| crystal | space group | case | method | remark | result |
|---|---|---|---|---|---|
| α-Al2O3 (surface orientation (0001), no adsorbates) | - | ordered monolayer of the alcohol C8H18O (R-OH → RO* + H*, R = octyl, H* on a surface anion), molecular coverage 5.11 nm⁻², 1 per periodic cell | optB88-vdW on rev-vdW-DF2 geometries | this kind of calculation missed its lab check; such changes were mostly too negative | WF shift vs. uncoated substrate (flat-band vacuum-level step) 1.18 eV |
| polar orthorhombic (Pca21) Hf0.5Zr0.5O2 with Ti on 12.5% of the cation sites | - | unstressed, one Hf14Zr14Ti4O64 SQS, +P to −P along the lowest unconstrained path located, 32 f.u. switched | r²SCAN | not checked against measurements; may be too low; the saddle is unconfirmed | energy barrier for polarization reversal 23.6 meV per formula unit |
| antipolar orthorhombic (Pbca) Hf0.5Zr0.5O2 with Gd on 6.25% of the cation sites and compensating vacancies on 1.56% of the O sites | - | clamped to the polar phase's (111) plane at -3% biaxial strain, in its own lowest orientation, one quasi-random Hf15Zr15Gd2O63 cell | r2SCAN+rVV10 | - | volume per cation site 32.57 Å^3; σin-plane, mean (+ tensile, − compressive) -12.8 GPa |
| niobium(III) nitride (NbN) | No. 187 | Mo impurity, element-rich limits at μi = μi(pure element) or where a vacancy formation energy reaches zero, other compounds neglected | r²SCAN | not checked against measurements | equilibrium activation energy for diffusion by the interstitial mechanism, relative to its most stable site (Nb-rich limit) 12.38 eV; equilibrium activation energy for diffusion by the interstitial mechanism, relative to its most stable site (N-rich limit) 15.03 eV |
| RP Sr3Zr2O7 | - | (001) film at 0% biaxial strain, space group Cmc21, the ideal Ruddlesden-Popper cell's axes a ≤ b | GGA-PBEsol | the same calculation in PBEsol on the r2SCAN+rVV10 structure missed its lab check | optical dielectric constant along the a axis 4.38; high-frequency relative permittivity ε∞ in the b direction 4.38; ε^∞_cc 4.32 |
| gaseous Rh(MeCp)(cod) | - | name: (1,5-cyclooctadiene)(methylcyclopentadienyl)rhodium | ωB97X-D3(BJ) | - | shortest central atom–ligand distance d(Rh–C) 2.092 angstrom; longest Rh–C distance from the central atom to a ligand 2.277 angstrom; MeCp-Rh-cod angle 180 degrees |
| monoclinic HfO2 | P21/c | Al on Hf's site next to interstitial H, net spin 1 μB at charge -1 and 0 μB at charge -2, in a metastable form at charge -2 | HISS | one charge is never the lowest (negative U); a lower electronic state was found; depends on the cell's size; such values missed their lab check | E_rel (q = -1, from the q = -2 geometry) 0.95 eV; HR factor, q = -1, starting at the q = -2 geometry 28; effective mode energy in charge state -1, one-dimensional -1/-2 configuration coordinate 27 meV; E_rel (q = -2, from the q = -1 geometry) 0.68 eV; HR factor, q = -2, starting at the q = -1 geometry 18; effective mode energy in charge state -2, one-dimensional -1/-2 configuration coordinate 27 meV |
| monoclinic gallia | - | N interstitial, charge 0, spin 1/2, about C1 symmetry, nucleus: Ga with 3 O at 1.82 to 1.84 Å and 1 N at 1.89 Å, 1.89 Å from the atom with the most spin | PBEsol on HSE06 geometries | the isotropic part lacks core polarization | isotropic hf interaction constant a of ⁶⁹Ga -58.8 MHz; ⁶⁹Ga anisotropic hyperfine parameter b (A∥ = a + 2b) 5.75 MHz |
| trigonal lithium metaniobate | - | B atom occupying an O lattice site, chemical potentials referenced to the elemental phases | rev-vdW-DF2 with HSE06 band edges | an unsure finite-size correction; not checked against measurements | defect formation enthalpy with the Fermi energy at midgap -0.18 eV; thermodynamically stable charge state at EF = E_VBM + Eg/2 5 e |
| Si dangling bond (backed by three O) with added F near the interface of SiO2 on Si(001) (model 4) | - | in the amorphous SiO2, 3.8 Å away from interface 1 | HISS | one site in one model; the site was built around H, so may be tight; a lower structure may be missing; not checked against measurements | energy of passivation with F2 molecules as the source or sink of atoms (EF midway between the Si VBM and CBM, negative if exothermic) -5.69 eV; passivation energy with HF, releasing 1/2 H2 (negative if exothermic, Fermi level at Si midgap) -2.65 eV |
| formation of cyclo[C(CHC)CHCHCHCH]* and H* from cyclo[C(CHCH)CHCHCHCH]* on the Ru(10-11) facet | - | - | harmonic transition-state theory on optB88-vdW//rev-vdW-DF2 | the same calculation in rev-vdW-DF2 missed its lab check on barriers | log10(k1/s⁻¹), forward step, T = 200 °C 9.3; log10(k1/s⁻¹), forward step, T = 300 °C 10.0; log10(k1/s⁻¹), forward step, T = 400 °C 10.5; 300 °C reverse rate constant per site at unit coverages, log10(k/s⁻¹) 6.3 |
| isolated Ti adatom on 2 ML of pseudomorphic Ti on Ta(110) | - | - | transition-state theory on RPBE with PBEsol's prefactor | not checked against measurements; the added element's arrangement is assumed | per-path rate constant for hopping in the direction with the second-lowest barrier at 25 °C 8.3e+08 s⁻¹; per-path rate constant for hopping in the direction with the second-lowest barrier at 100 °C 3.5e+09 s⁻¹; per-path rate constant for hopping in the direction with the second-lowest barrier at 250 °C 1.8e+10 s⁻¹; per-path rate constant for hopping in the direction with the second-lowest barrier at 400 °C 4.5e+10 s⁻¹ |
| amorphous SiO2 with a free OH density of 1.4 nm⁻² | - | etch step (*O)3Si(OH) + HF(g) → (*O)2SiF(OH) + *OH (HF breaking the Si-O back bond, with a neighbouring group of the surface as the proton's relay), reacting Si initially has O nearest neighbors at 1.62, 1.64, 1.64 and 1.66 Å and loses its bond to the one at 1.64 Å, 1.45 nm² cell | transition-state theory on HSE06-D3(BJ)//r2SCAN+rVV10 with a ωB97M-V cluster correction | r2SCAN+rVV10 missed its lab check on barriers; one patch of a glass that a learned potential made; one site of one small amorphous model; other bonds change too; the surface is metastable, as it has a lower form | log₁₀ of the barrier-crossing rate (s⁻¹ per free site) from the gas phase at 25 °C and 1 Torr -15.7; log₁₀ of the barrier-crossing rate (s⁻¹ per free site) from the gas phase at 250 °C and 1 Torr -8.0; log₁₀ of the barrier-crossing rate (s⁻¹ per free site) from the gas phase at 600 °C and 1 Torr -3.9; log10 k (k in s⁻¹, reaction from the adsorbed state, 25 °C) -12.2; log10 k (k in s⁻¹, reaction from the adsorbed state, 250 °C) -1.9; log10 k (k in s⁻¹, reaction from the adsorbed state, 600 °C) 3.4 |
| CH2CC/NiSi2(111) (Si-terminated) | - | - | RPBE//rev-vdW-DF2 | the same calculation in rev-vdW-DF2 missed its lab check | formation energy ΔEf with respect to gaseous CH4 and H2 5.37 eV |
| ClF3 adsorbed on Si(100)-(2×1), with one H on each dimer atom | - | coverage 0.85 per nm², intact | rev-vdW-DF2//r2SCAN+rVV10 | not checked against measurements; at best metastable, as a reacted form is lower in r2SCAN+rVV10 | adsorption energy, defined as E(adsorbate/surface) − E(surface) − E(free adsorbate) -0.50 eV |
| OH-terminated amorphous Ta2O5 (4.7 OH nm⁻²) | - | tetrakis(dimethylamido)hafnium adsorbed on a full inhibitor layer of (dimethylamino)trimethylsilane (bound by SiMe3(NMe2) + H* → SiC3H9* + C2H7N; 3.9 per nm²), supercell area of 1.27 nm² | r2SCAN+rVV10 | one patch of a glass that a learned potential made; the slab has a lower form | closest-contact distance r_min from adsorbate H to inhibitor H 2.29 angstrom; vertical position of the precursor's Hf atom relative to the topmost non-hydrogen atom of the unperturbed layer, positive above 2.2 angstrom; Bader net charge of the adsorbate 0.01 e |
| bare (100) face of TiN | - | O atom (bonded to C and Si, and to Ti of the surface) of intact adsorbed SiMe3(OEt), adsorbed at a surface density of 0.86 × 10¹⁴ per cm² | PBEsol ΔSCF on r2SCAN+rVV10 geometries | not checked against measurements; the hole is probably overscreened in this small cell | core-level O 1s binding-energy shift (relative to O bonded to C and Si in gaseous SiMe3(OEt), after adding the adsorbate-free surface's work function) -0.62 eV |
| amorphous In-Zn oxide (In:Zn = 1:3) | - | O vacancy holding two H (charge +1; as two H on metals; the missing O was bonded to 1 In and 3 Zn; nearest metals Zn at 1.9 Å, Zn at 2.1 Å, Zn at 2.2 Å, In at 2.4 Å and Zn at 3.0 Å) | LAK on r2SCAN geometries | not checked against measurements; a learned potential made the glass; the structure isn't a minimum in HSE06; this form is never the stable one in HSE06 | overall ESR hyperfine broadening from In, Ga and H nuclei (standard deviation σ) 9.5 mT; root-mean-square width of the entire electron spin resonance spectrum arising from indium, gallium and hydrogen hyperfine interactions (neglecting the nucleus that broadens it most) 5.2 mT; spin PR (fraction of the ~150-atom supercell) 0.112 |
| W(110) whose terrace holds 5.3 Cl atoms per nm² | - | etch step *WCl5 + *Cl → WCl6(g) (the W is an adatom, and takes Cl from the terrace), cell area 1.13 nm² | r2SCAN+rVV10 | - | vibrational zero-point correction to ΔE‡, relative to the first structure on the path -0.02 eV; zero-point correction to the reaction energy to the separated products -0.04 eV |
| O vacancy in amorphous In–Ga–Zn–O with a cation ratio In:Ga:Zn of 3:1:2 | - | number of atoms: 168, sample index: 6 | HISS + transition-state theory with r2SCAN prefactors | a learned potential made the glass; not checked against measurements; the highest saddle's energy is only estimated; corrected for the glass's own relaxation; a lower path may be missing | log₁₀ Dq (cm² s⁻¹), q = +2, at 100 °C -22.6; log₁₀ Dq (cm² s⁻¹), q = +2, at 200 °C -18.2; log₁₀ Dq (cm² s⁻¹), q = +2, at 300 °C -15.2; log₁₀ Dq (cm² s⁻¹), q = +2, at 400 °C -13.2 |
| tellurantimony (antimony tritelluride) | - | P interstitial, chemical potentials referenced to the elemental phases | HSE | an unsure finite-size correction; a lower state may be missing; not checked against measurements | defect formation enthalpy with the Fermi energy at midgap 1.67 eV; thermodynamically stable charge state at EF = E_VBM + Eg/2 -1 e; E_f(q = -1, EF = E_VBM) 1.89 eV |
| β-trisilicon tetranitride | - | C atom occupying a N lattice site paired with a missing N atom, charge -1, spin 1/2, on the N site with 3 Si at a mean 1.73 Å and the N site with 3 Si at a mean 1.74 Å, about Cs symmetry, nucleus: Si with 2 N at 1.77 Å and 1 C at 1.78 Å, 3.0 Å from the atom with the most spin | DD-PBE0 on HSE06 geometries | the isotropic part lacks core polarization | isotropic HFCC of ²⁹Si -256 MHz; ²⁹Si anisotropic HFCC A_aniso (A∥ = A_iso + 2A_aniso) -13.9 MHz |
| AlSb | F-43m | Lomer edge dislocation, Burgers vector 1/2⟨110⟩, line along ⟨110⟩, glide plane (001), core structure: 5/7 ring, dipole array with cores 22 Å apart | r²SCAN | not checked against measurements; the crystal between the cell's cores is strongly sheared | smallest bond angle in the antimony-core dislocation structure 92 degrees; maximum bond angle at the Sb core 126 degrees; (ΔV/V_bulk)_min of the atomic Voronoi cells at the Sb core -9.9 %; max. ΔV/V_bulk of the atomic Voronoi cells at the Sb core 17.9 % |
| antipolar o-ZrO2 (Pbca) with 6.25% Fe cation substitution compensated by 1.56% vacancies on the O sublattice | - | no applied stress, one SQS realization with cell contents Zr30Fe2O63 | r2SCAN+rVV10 | - | effective number of nearest neighbors of Fe 5.7; mean interatomic distance from Fe to its bonded neighbors 2.064 angstrom; effective number of nearest neighbors of Zr 6.8; mean interatomic distance from Zr to its bonded neighbors 2.145 angstrom; effective number of nearest neighbors of O 3.4; mean interatomic distance from O to its bonded neighbors 2.138 angstrom |
| amorphous In2O3 | - | In atom (neighbours O at 2.21, 2.23, 2.26, 2.27 and 2.32 Å; H at 1.86 Å; nearest metal In at 3.32 Å; 1.86 Å from the defect) at an O vacancy holding one H (charge +1; as H on metal; the missing O was bonded to 3 In; nearest metals In at 2.3 Å, In at 2.7 Å, In at 2.8 Å, In at 2.8 Å and In at 3.6 Å) | r2SCAN ΔSCF | not checked against measurements; a learned potential made the glass; without the cell's charged background, about 0.2 eV higher per unit of positive charge | In 3d BE shift vs. mean In BE of the defect-free film 0.13 eV |
| Si(CH3)(OH)/Mo(110) adsorption system | - | - | rev-vdW-DF2 | - | net charge of the adsorbed species by Bader analysis -0.39 e; change in work function due to adsorption of one adsorbate per 1.12 nm² -0.62 eV; highest adsorbate normal-mode frequency (harmonic approximation) 3544 1/cm |
| gas-phase reaction BiH2(NCO) → BiH + HNCO | - | - | CCSD(T)//PBE0-D3(BJ) | not checked against measurements; the products need a change of spin | enthalpy of activation at 298 K (one step) 153.4 kJ/mol |
| H_i in low-density a-InGaZnO4 (ρ = 5.53 g/cm³) | - | number of atoms: 168, sample index: 1 | HSE06 (relaxed in HSE06) | a learned potential made the glass; the activation energy is too high, to judge by measurements; the highest saddle's energy is only estimated | effective long-range hopping barrier with the deepest site as energy zero, charge +1 1.23 eV |
| the gas-phase ion-pair formation e⁻ + InEt2(hmds) → InEt(hmds)⁺ + C2H5⁻ + e⁻ | - | hmds: bis(trimethylsilyl)amido | r2SCAN-D4//ωB97X-D3(BJ) | not checked against measurements | thermodynamic threshold energy at 0 K 8.22 eV |
| amorphous phase of In-Ga-Zn-O with 4:1:1 cation stoichiometry | - | O atom (bonded to 3 In; 3.54 Å from the defect) at an O vacancy holding one H (charge +1; as H on metal; the missing O was bonded to 4 In; nearest metals In at 2.0 Å, In at 2.3 Å, In at 2.6 Å, In at 2.6 Å and In at 3.5 Å) | r²SCAN | not checked against measurements; a learned potential made the glass; without the cell's charged background, about 0.2 eV higher per unit of positive charge; with the core hole its sign may differ | initial-state O 1s core-level binding energy shift relative to the O average in the defect-free film 0.44 eV; defect-induced initial-state shift in the O 1s binding energy of the same atom 0.21 eV |
| pseudomorphic Nb/Mo(100) | - | - | r2SCAN+rVV10 | this method missed its lab check on wetting; the slab's magnetism may be an artefact | energy change per atom on transferring metal from its unstrained bulk to monolayer 1 (negative when it wets) -0.54 eV; ΔE per atom for adding monolayer 2 from unstrained bulk metal -0.01 eV; ΔE per atom for adding monolayer 3 from unstrained bulk metal -0.09 eV; Δγ = (EML/sub − E_sub − N E_bulk)/A -0.88 J/m²; Eb(1 ML) = (E_slab + N E_atom − EML/slab)/N 7.30 eV; subsurface burial energy of the first monolayer, per atom (negative if burial is favored) 0.39 eV |
| gas-phase ion-pair dissociation e⁻ + YCl2I → YClI⁺ + Cl⁻ + e⁻ | - | - | B2GP-PLYP-D3(BJ)//ωB97X-D3(BJ) | not checked against measurements | thermodynamic threshold energy at 0 K 8.24 eV |